At the transition-state theory on r2SCAN+rVV10 level, the reaction O-H* + HfCpCl3 → O-Hf(C5H5)Cl2* + HCl (HfCpCl3 = trichloro(cyclopentadienyl)hafnium) at a full inhibitor layer of (dimethylamino)trimethylsilane (bound by SiMe3(NMe2) + H* → SiC3H9* + C2H7N; 2.8 per nm²) on a-SiO<sub>2</sub> (4.1 OH/nm²) (1.45 nm² supercell, gas pressure 10 Pa) (remark: not checked against measurements; one patch of a glass that a learned potential made; the slab has a lower form; with estimated vibrations) shows a log10 of the prefactor of the reaction from the adsorbed state in s⁻¹ (250 °C) of 11.4 and a log10 of the rate constant of the reaction from the adsorbed state in s⁻¹ (250 °C) of -8.1.

According to transition-state theory on r2SCAN+rVV10, the reaction Ru(tmm)(CO)3 → Ru(tmm)(CO)3* (between the inhibitors; Ru(tmm)(CO)3 = tricarbonyl(trimethylenemethane)ruthenium) at a full inhibitor layer of acetylacetone (enol) (bound by Hacac → C5H7O2* + ½ H2; 2.5 per nm²), less one molecule per cell, on bare Ru(0001) (1.57 nm² cell, gas at 10 Pa) (remark: not checked against measurements; from a constrained structure, not a true saddle; the top may be a constrained point on the way into the layer; with estimated vibrations) has a log10 of the prefactor of the reaction from the adsorbed state in s⁻¹ (250 °C) of 12.8 and a log10 of the rate constant of the reaction from the adsorbed state in s⁻¹ (250 °C) of 12.6.

According to transition-state theory on r2SCAN+rVV10, the reaction [S]* + Ru(EtCp)2 → EtCp* + [S]Ru(EtCp)* (Ru(EtCp)2 = bis(ethylcyclopentadienyl)ruthenium) at a full inhibitor layer of butanethiol (bound by BuSH → C4H9* + S* + ½ H2; 2.7 per nm²) on pristine W(110) (1.48 nm² supercell, gas pressure 10 Pa) (remark: not checked against measurements; an unconfirmed saddle; with estimated vibrations) has a log10 of the prefactor of the reaction from the adsorbed state in s⁻¹ (250 °C) of 12.6 and a log10 of the rate constant of the reaction from the adsorbed state in s⁻¹ (250 °C) of -16.2.

At the transition-state theory on r2SCAN+rVV10 level, the reaction [C2H3O2]* + Mo(NtBu)2(NMe2)2 → NMe2* + [C2H3O2]Mo(NtBu)2(NMe2) (Mo(NtBu)2(NMe2)2 = bis(tert-butylimido)bis(dimethylamido)molybdenum) at a full inhibitor layer of acetic acid (bound by AcOH + NH2* → C2H3O2* + NH3; 4.3 per nm²), less one molecule per cell, on a-Si<sub>3</sub>N<sub>4</sub> with an areal density of 4.3 per nm² for NH<sub>2</sub> and 4.3 per nm² for NH (1.16 nm² supercell, gas pressure 10 Pa) (remark: not checked against measurements; an unconfirmed saddle; its edge-sharing tetrahedra may be unusually reactive; one patch of a glass that a learned potential made; the slab has a lower form; with estimated vibrations) shows a log10 of the prefactor of the reaction from the adsorbed state in s⁻¹ (250 °C) of 9.3 and a log10 of the rate constant of the reaction from the adsorbed state in s⁻¹ (250 °C) of -13.1.

At the transition-state theory on r2SCAN+rVV10 level, the reaction O-[C4H12NSi]* + HfCp(NMe2)3 → O-Hf(C5H5)(NMe2)2* + [C4H12NSi]NMe2 (HfCp(NMe2)3 = (cyclopentadienyl)tris(dimethylamido)hafnium) at a full inhibitor layer of bis(dimethylamino)dimethylsilane (bound by SiMe2(NMe2)2 + H* → SiC4H12N* + C2H7N; 1.7 per nm²), less one molecule per cell, on a-HfO<sub>2</sub> (6.7 OH/nm²) (1.19 nm² supercell, gas pressure 10 Pa) (remark: not checked against measurements; from a constrained structure, not a true saddle; one patch of a glass that a learned potential made; with estimated vibrations) shows a log10 of the prefactor of the reaction from the adsorbed state in s⁻¹ (250 °C) of 8.1 and a log10 of the rate constant of the reaction from the adsorbed state in s⁻¹ (250 °C) of -10.7.